Relaxed structures from a DFT study of As on Ga's site at the Ga core of the perfect 60° dislocation in GaAs (F-43m)

They can include metastable forms and reference structures, such as a clean host or a free molecule. Learned potentials proposed many of the starting structures, and made any amorphous part.

The defect in the dipole's cell (As289Ga287), relaxed in r2SCAN:
576
Lattice="18.9511 -19.7375 -0.8986 22.6495 19.7375 0.508 0 0 16.0337" pbc="T T T"
As 24.784 -0.436 -0.212
As 23.013 -3.71 0.016
Ga 18.336 -2.881 0.001
Ga 25.315 -2.865 0.014
Ga 23.18 -6.171 0.142
As 16.1 -3.756 0.086
As 20.648 -16.858 0.206
Ga 23.028 -16.023 0.204
As 23.191 -13.556 0.234
As 25.608 -10.269 0.231
Ga 20.927 -9.452 0.221
As 20.874 -6.992 0.164
As 27.962 -6.909 0.206
Ga 16.267 -6.197 0.223
As 30.352 -3.417 0.18
Ga 16.128 -16.036 0.26
As 16.276 -13.583 0.322
Ga 25.555 -12.762 0.252
Ga 18.58 -12.74 0.262
As 18.623 -10.286 0.265
Ga 27.954 -9.432 0.272
Ga 30.303 -5.979 0.274
Ga 14.067 -9.484 0.383
As 14.011 -7.062 0.388
Ga 11.646 -3.021 0.415
As 11.139 -0.646 0.384
As 11.781 -10.293 0.509
Ga 32.905 -2.75 0.467
Ga 9.475 -6.371 0.62
As 33.593 -0.346 0.634
As 7.161 -7.049 0.725
As 9.472 -3.988 0.743
As 40.435 -0.436 0.657
Ga 35.973 0.429 0.66
As 36.469 2.859 0.823
Ga 5.172 -2.856 0.874
Ga 1.205 0.443 1.044
Ga 32.145 3.976 0.978
Ga 34.438 7.038 0.953
As 5.712 -0.44 1.07
Ga 8.137 0.33 1.066
As 8.823 2.744 1.137
As 32.116 6.363 1.053
As 30.313 0.87 1.184
Ga 29.811 10.282 1.167
As 29.855 3.232 1.253
Ga 11.357 3.451 1.267
As 11.314 6.003 1.252
Ga 13.65 6.924 1.329
Ga 27.546 7.091 1.269
As 13.656 9.447 1.276
As 27.516 9.507 1.273
Ga 16.002 10.27 1.348
As 16.064 12.758 1.348
Ga 25.331 13.591 1.342
Ga 25.437 3.75 1.426
As 18.403 6.152 1.413
As 25.303 6.194 1.371
Ga 20.708 6.983 1.412
As 20.667 9.444 1.38
Ga 22.971 10.283 1.357
As 23.027 12.739 1.38
Ga 18.424 13.556 1.392
As 18.624 16.02 1.449
As 25.504 16.043 1.417
As 14.446 -0.545 1.547
As 16.251 2.834 1.468
As 23.204 2.864 1.524
Ga 18.552 3.686 1.501
Ga 20.999 16.865 1.46
Ga 16.675 0.385 1.673
As 21.357 -0.441 1.765
As 28.275 -0.275 1.811
Ga 23.609 0.425 1.757
As 19.519 -3.718 2.027
Ga 21.794 -2.881 1.99
As 26.621 -3.612 2.064
Ga 14.933 -2.931 2.073
Ga 28.977 -2.721 2.11
Ga 19.539 -16.02 2.218
Ga 22.042 -12.728 2.239
As 22.098 -10.261 2.228
Ga 24.429 -9.441 2.224
As 17.419 -7.017 2.227
As 24.4 -6.96 2.161
Ga 19.697 -6.173 2.159
Ga 26.729 -6.108 2.184
As 17.202 -16.883 2.252
As 19.711 -13.561 2.259
Ga 15.17 -12.739 2.338
As 29.118 -10.315 2.294
Ga 17.479 -9.464 2.274
As 31.476 -6.884 2.306
As 15.194 -10.303 2.372
Ga 12.871 -6.267 2.41
Ga 33.854 -6.123 2.446
As 12.751 -3.855 2.398
Ga 10.638 -9.524 2.538
As 34.013 -3.639 2.494
As 10.613 -7.125 2.596
Ga 36.45 -2.866 2.558
Ga 32.514 0.748 2.554
As 36.979 -0.437 2.676
Ga 39.361 0.421 2.673
Ga 6.074 -6.207 2.755
Ga 8.463 -3.095 2.79
Ga 35.441 3.767 2.838
As 6.161 -3.776 2.853
As 35.524 6.195 2.935
As 2.277 -0.415 3.041
As 33.125 3.073 2.962
As 9.053 -0.728 3.092
Ga 4.655 0.437 3.073
As 5.207 2.865 3.104
Ga 7.655 3.621 3.136
Ga 30.987 7.114 3.095
As 30.963 9.515 3.147
As 7.76 6.114 3.161
Ga 10.139 6.892 3.234
As 12.668 2.704 3.31
Ga 28.721 3.925 3.3
As 28.703 6.329 3.258
Ga 12.486 10.321 3.258
Ga 26.389 10.314 3.293
As 26.424 12.747 3.332
Ga 13.148 0.233 3.429
Ga 14.987 3.636 3.429
As 14.877 6.123 3.358
As 21.877 6.162 3.425
Ga 17.205 6.966 3.403
Ga 24.153 7.011 3.379
As 17.179 9.443 3.362
As 24.11 9.459 3.356
Ga 19.508 10.263 3.383
As 19.572 12.728 3.394
Ga 21.901 13.564 3.393
Ga 24.435 16.89 3.437
As 19.763 2.858 3.533
As 26.561 2.94 3.466
Ga 22.035 3.707 3.511
As 22.1 16.022 3.454
As 17.896 -0.447 3.727
Ga 20.154 0.411 3.726
As 24.846 -0.416 3.791
Ga 27.062 0.549 3.785
As 23.021 -3.701 4.023
Ga 18.336 -2.881 4.009
Ga 25.326 -2.854 4.03
Ga 23.184 -6.165 4.15
As 16.1 -3.756 4.095
As 20.647 -16.858 4.213
Ga 23.027 -16.023 4.212
As 23.19 -13.556 4.242
As 25.607 -10.271 4.239
Ga 20.928 -9.45 4.229
As 20.877 -6.989 4.171
As 27.956 -6.913 4.214
Ga 16.267 -6.196 4.231
As 30.328 -3.43 4.193
Ga 16.109 -16.038 4.262
As 16.268 -13.584 4.329
Ga 25.554 -12.763 4.259
Ga 18.575 -12.741 4.269
As 18.623 -10.285 4.272
Ga 27.952 -9.435 4.278
Ga 30.296 -5.989 4.277
Ga 14.068 -9.484 4.392
As 14.012 -7.062 4.397
Ga 11.647 -3.021 4.424
As 11.141 -0.646 4.394
As 11.784 -10.293 4.517
Ga 32.849 -2.727 4.474
Ga 9.475 -6.371 4.629
As 33.367 -0.281 4.62
Ga 35.842 0.45 4.646
As 7.162 -7.05 4.734
As 40.436 -0.439 4.661
As 9.472 -3.988 4.752
As 36.438 2.863 4.829
Ga 5.173 -2.857 4.883
Ga 32.124 3.966 5.026
Ga 34.442 7.038 4.965
As 5.716 -0.441 5.077
Ga 8.141 0.329 5.074
Ga 1.206 0.443 5.05
As 8.824 2.744 5.146
As 32.128 6.354 5.07
As 29.893 3.125 5.233
Ga 29.813 10.28 5.177
Ga 11.357 3.451 5.275
As 11.314 6.003 5.26
Ga 13.65 6.924 5.338
Ga 27.552 7.091 5.282
As 13.656 9.447 5.284
As 27.518 9.507 5.283
As 18.403 6.151 5.423
As 25.305 6.2 5.385
Ga 20.708 6.982 5.424
As 20.668 9.443 5.389
Ga 16.001 10.271 5.356
Ga 22.972 10.282 5.368
As 23.028 12.738 5.389
As 16.065 12.759 5.354
Ga 18.425 13.555 5.399
Ga 25.332 13.589 5.353
As 25.506 16.041 5.426
As 16.252 2.834 5.478
As 23.199 2.863 5.538
Ga 18.554 3.686 5.511
Ga 25.425 3.758 5.468
As 18.623 16.018 5.454
Ga 20.998 16.862 5.466
As 14.447 -0.545 5.556
Ga 16.675 0.385 5.684
As 21.369 -0.439 5.767
As 28.266 -0.354 5.819
Ga 23.626 0.425 5.754
As 19.522 -3.716 6.035
Ga 21.798 -2.879 5.999
As 26.604 -3.653 6.077
Ga 14.933 -2.931 6.081
Ga 28.949 -2.771 6.136
Ga 30.248 0.911 6.12
Ga 19.53 -16.022 6.221
Ga 22.037 -12.733 6.246
As 22.092 -10.267 6.235
Ga 24.422 -9.451 6.233
As 17.422 -7.014 6.235
As 24.389 -6.974 6.17
Ga 19.7 -6.17 6.167
Ga 26.715 -6.133 6.196
As 17.189 -16.883 6.254
As 19.706 -13.564 6.266
As 29.117 -10.314 6.301
Ga 17.483 -9.46 6.282
As 31.475 -6.881 6.312
Ga 15.179 -12.73 6.35
As 15.199 -10.296 6.381
Ga 12.871 -6.268 6.419
Ga 33.852 -6.113 6.446
As 12.751 -3.855 6.407
Ga 10.639 -9.524 6.547
As 34.008 -3.624 6.481
As 10.614 -7.126 6.605
Ga 36.445 -2.859 6.556
As 36.934 -0.424 6.64
Ga 39.334 0.422 6.655
Ga 6.075 -6.209 6.764
Ga 8.463 -3.096 6.799
Ga 32.56 0.73 6.763
As 6.161 -3.777 6.862
Ga 35.458 3.788 6.864
As 35.537 6.209 6.949
As 2.283 -0.415 7.044
As 33.169 3.081 6.99
As 9.052 -0.729 7.101
Ga 4.658 0.437 7.078
As 5.208 2.866 7.111
Ga 7.655 3.622 7.144
Ga 30.993 7.112 7.105
Ga 28.754 3.92 7.249
As 7.76 6.114 7.169
Ga 10.139 6.893 7.242
As 30.965 9.514 7.157
As 12.667 2.704 7.318
As 28.71 6.324 7.267
Ga 12.486 10.323 7.266
Ga 26.392 10.307 7.306
As 26.426 12.743 7.342
Ga 13.146 0.233 7.437
Ga 14.986 3.636 7.437
As 14.876 6.123 7.366
As 21.88 6.161 7.436
Ga 17.204 6.965 7.411
Ga 24.156 7.013 7.393
As 17.179 9.441 7.369
As 24.11 9.46 7.368
Ga 19.507 10.262 7.391
As 19.573 12.727 7.4
Ga 21.902 13.563 7.401
Ga 24.437 16.891 7.443
As 19.763 2.857 7.544
As 26.593 2.919 7.467
Ga 22.035 3.704 7.527
As 22.102 16.021 7.459
As 17.904 -0.446 7.735
Ga 20.165 0.411 7.733
As 24.822 -0.431 7.808
Ga 27.039 0.502 7.775
As 23.017 -3.707 8.033
Ga 18.338 -2.88 8.017
Ga 25.323 -2.868 8.04
As 16.102 -3.755 8.103
As 20.644 -16.858 8.216
Ga 23.025 -16.024 8.217
As 23.189 -13.557 8.249
As 25.607 -10.273 8.247
Ga 20.927 -9.452 8.238
As 20.874 -6.991 8.18
As 27.958 -6.918 8.224
Ga 16.269 -6.195 8.239
Ga 23.181 -6.17 8.16
As 30.338 -3.432 8.207
Ga 16.12 -16.036 8.277
As 16.274 -13.582 8.339
Ga 25.553 -12.764 8.267
Ga 18.578 -12.741 8.279
As 18.623 -10.285 8.281
Ga 27.953 -9.437 8.287
Ga 30.3 -5.989 8.288
Ga 14.069 -9.482 8.401
As 14.013 -7.06 8.406
Ga 11.646 -3.022 8.432
As 11.139 -0.647 8.402
As 11.784 -10.292 8.528
Ga 32.883 -2.742 8.489
Ga 9.475 -6.373 8.637
As 40.433 -0.435 8.644
As 7.162 -7.053 8.743
As 33.524 -0.324 8.701
Ga 35.928 0.443 8.682
As 9.472 -3.99 8.761
As 36.458 2.868 8.847
Ga 5.173 -2.856 8.89
Ga 1.204 0.444 9.045
Ga 32.133 3.962 9.036
Ga 34.441 7.04 8.977
As 5.714 -0.44 9.086
Ga 8.139 0.33 9.083
As 32.129 6.353 9.083
As 8.823 2.744 9.154
As 29.896 3.114 9.229
Ga 29.813 10.276 9.186
Ga 11.357 3.451 9.283
As 11.314 6.004 9.268
Ga 13.649 6.925 9.346
Ga 27.562 7.069 9.296
As 13.655 9.447 9.291
As 27.522 9.491 9.294
As 18.402 6.151 9.431
As 25.311 6.188 9.392
Ga 20.707 6.983 9.431
As 20.667 9.444 9.397
Ga 16 10.272 9.36
Ga 22.97 10.284 9.377
As 23.027 12.74 9.397
As 16.064 12.76 9.354
Ga 18.424 13.557 9.402
Ga 25.33 13.592 9.36
As 25.505 16.043 9.433
As 16.249 2.834 9.486
As 23.214 2.861 9.546
Ga 18.551 3.686 9.52
Ga 25.45 3.743 9.469
As 18.624 16.022 9.45
Ga 20.999 16.865 9.468
As 14.446 -0.545 9.563
Ga 16.674 0.385 9.689
As 21.37 -0.439 9.781
As 28.28 -0.355 9.826
Ga 23.628 0.422 9.775
As 19.521 -3.716 10.044
Ga 21.796 -2.881 10.008
As 26.607 -3.655 10.086
Ga 14.933 -2.931 10.089
Ga 28.953 -2.768 10.146
Ga 30.289 0.888 10.093
Ga 19.541 -16.02 10.231
As 22.093 -10.267 10.244
Ga 24.423 -9.451 10.241
As 17.421 -7.014 10.244
As 24.39 -6.975 10.179
Ga 19.699 -6.171 10.176
Ga 26.716 -6.134 10.205
As 17.207 -16.881 10.264
As 19.711 -13.562 10.275
Ga 22.041 -12.732 10.255
As 29.117 -10.316 10.311
Ga 17.483 -9.46 10.291
As 31.476 -6.885 10.323
Ga 15.18 -12.731 10.359
As 15.199 -10.297 10.39
Ga 12.871 -6.268 10.428
As 12.751 -3.855 10.415
Ga 33.857 -6.131 10.454
As 34.029 -3.652 10.49
Ga 10.638 -9.525 10.556
As 10.614 -7.126 10.614
Ga 36.466 -2.868 10.565
As 37.024 -0.442 10.651
Ga 39.388 0.421 10.665
Ga 6.073 -6.206 10.77
Ga 8.462 -3.096 10.807
Ga 32.606 0.719 10.756
As 6.159 -3.775 10.87
Ga 35.457 3.787 10.875
As 2.273 -0.412 11.049
As 33.167 3.08 11.007
As 35.538 6.208 10.959
As 9.05 -0.728 11.11
Ga 4.651 0.438 11.085
As 5.205 2.865 11.118
Ga 30.993 7.109 11.116
Ga 7.653 3.621 11.152
As 7.759 6.113 11.177
As 30.964 9.511 11.167
As 12.666 2.705 11.327
Ga 28.787 3.874 11.293
As 28.722 6.291 11.282
Ga 10.138 6.891 11.251
Ga 12.486 10.321 11.275
Ga 26.389 10.312 11.306
As 26.424 12.746 11.348
Ga 13.147 0.234 11.445
Ga 14.985 3.636 11.445
As 14.875 6.124 11.375
As 21.878 6.161 11.441
Ga 17.203 6.967 11.419
Ga 24.156 7.008 11.396
As 17.177 9.444 11.376
As 24.11 9.458 11.373
Ga 19.506 10.265 11.398
As 19.571 12.73 11.407
Ga 21.899 13.567 11.408
As 19.764 2.858 11.549
As 26.604 2.911 11.48
Ga 22.037 3.705 11.528
As 22.099 16.025 11.465
Ga 24.434 16.893 11.451
As 17.896 -0.447 11.741
Ga 20.154 0.41 11.738
As 24.845 -0.429 11.823
Ga 27.076 0.499 11.799
As 23.017 -3.707 12.041
Ga 18.335 -2.882 12.026
Ga 25.323 -2.869 12.048
As 16.1 -3.757 12.111
As 20.649 -16.857 12.228
Ga 23.028 -16.024 12.228
Ga 20.928 -9.451 12.247
As 20.875 -6.991 12.188
As 27.96 -6.916 12.233
Ga 16.267 -6.197 12.248
Ga 23.181 -6.17 12.167
As 30.345 -3.427 12.217
Ga 16.129 -16.035 12.284
As 16.278 -13.581 12.347
As 23.191 -13.557 12.259
Ga 25.554 -12.764 12.276
Ga 18.582 -12.74 12.287
As 18.624 -10.285 12.29
As 25.608 -10.273 12.256
Ga 27.954 -9.436 12.296
Ga 30.302 -5.984 12.297
Ga 14.066 -9.486 12.409
As 14.011 -7.063 12.414
Ga 11.646 -3.021 12.44
As 11.139 -0.646 12.41
As 11.781 -10.298 12.536
Ga 32.904 -2.757 12.487
Ga 9.474 -6.371 12.645
As 33.625 -0.363 12.644
As 40.447 -0.437 12.669
Ga 35.994 0.435 12.665
As 7.161 -7.048 12.75
As 9.472 -3.988 12.769
Ga 5.17 -2.855 12.899
As 36.471 2.867 12.852
Ga 32.103 3.941 13.05
Ga 34.435 7.032 12.986
As 5.708 -0.438 13.094
Ga 8.134 0.33 13.091
Ga 1.211 0.444 13.063
As 32.123 6.336 13.093
As 8.821 2.744 13.162
Ga 29.81 10.282 13.19
As 29.899 3.024 13.292
Ga 11.356 3.451 13.292
As 11.313 6.003 13.277
Ga 27.554 7.082 13.284
As 13.655 9.447 13.301
As 27.518 9.501 13.293
As 18.402 6.153 13.438
As 25.309 6.187 13.395
Ga 13.649 6.925 13.355
Ga 20.707 6.984 13.438
As 20.666 9.445 13.404
Ga 16.001 10.269 13.372
Ga 22.97 10.285 13.382
As 23.025 12.741 13.404
As 16.065 12.755 13.368
Ga 18.425 13.554 13.414
Ga 25.329 13.593 13.367
As 25.502 16.045 13.441
As 16.25 2.834 13.493
As 23.208 2.862 13.549
Ga 18.552 3.687 13.526
Ga 25.446 3.74 13.471
As 18.631 16.017 13.466
Ga 21.004 16.865 13.481
As 14.446 -0.545 13.572
Ga 16.674 0.385 13.698
As 21.358 -0.442 13.781
Ga 23.611 0.423 13.766
As 28.294 -0.356 13.871
Ga 21.794 -2.882 14.015
As 19.519 -3.718 14.052
As 26.603 -3.659 14.093
Ga 14.933 -2.931 14.098
Ga 28.945 -2.762 14.148
Ga 19.542 -16.021 14.242
Ga 24.423 -9.452 14.249
As 24.388 -6.977 14.188
Ga 19.699 -6.172 14.185
Ga 26.713 -6.135 14.212
As 17.207 -16.882 14.276
As 19.711 -13.563 14.284
Ga 22.041 -12.733 14.264
As 22.093 -10.268 14.253
As 29.118 -10.313 14.321
Ga 17.483 -9.461 14.299
As 17.421 -7.015 14.252
As 31.476 -6.88 14.332
Ga 30.344 0.796 14.314
Ga 15.182 -12.731 14.366
As 15.199 -10.298 14.398
Ga 12.871 -6.267 14.436
As 12.751 -3.854 14.424
Ga 33.858 -6.13 14.467
As 34.032 -3.649 14.505
Ga 10.637 -9.522 14.561
As 10.614 -7.124 14.622
Ga 36.467 -2.868 14.577
As 37.016 -0.442 14.676
Ga 39.383 0.42 14.685
Ga 32.704 0.659 14.652
Ga 6.073 -6.206 14.779
Ga 8.462 -3.095 14.815
As 6.159 -3.775 14.878
Ga 35.463 3.784 14.879
As 33.182 3.047 14.994
As 35.541 6.206 14.965
As 9.05 -0.728 15.117
As 2.275 -0.412 15.066
Ga 4.653 0.438 15.098
As 5.206 2.866 15.129
Ga 30.98 7.122 15.107
Ga 7.654 3.622 15.162
Ga 28.755 3.934 15.235
As 7.76 6.115 15.187
As 30.962 9.521 15.172
As 12.667 2.705 15.335
As 28.698 6.336 15.282
Ga 10.138 6.893 15.26
Ga 12.486 10.324 15.285
Ga 26.39 10.31 15.313
As 14.876 6.123 15.383
As 21.878 6.161 15.448
Ga 17.204 6.966 15.428
Ga 24.156 7.011 15.399
As 17.178 9.443 15.387
As 24.109 9.46 15.38
Ga 19.507 10.264 15.408
As 19.571 12.73 15.419
As 26.424 12.745 15.355
Ga 21.9 13.566 15.418
Ga 13.147 0.234 15.454
As 26.599 2.909 15.48
Ga 14.986 3.636 15.453
Ga 22.035 3.704 15.534
As 22.099 16.025 15.479
Ga 24.434 16.893 15.462
As 19.762 2.858 15.557
Ga 20.158 0.411 15.747
As 17.899 -0.447 15.751
Ga 27 0.475 15.775
